{"formula": "SrMnCl4", "sg": "P2/m", "case": "spins parallel", "xc": "DD-r2SCANH", "calculated E_gap [eV]": 6.72}
{"formula": "AlFe3InSi3", "sg": "P-1, No. 2", "case": "-1% biaxial strain in the (001) plane", "xc": "evGW0@r2SCAN", "remark": "doubtful", "calculated E_gap [eV]": 0.85}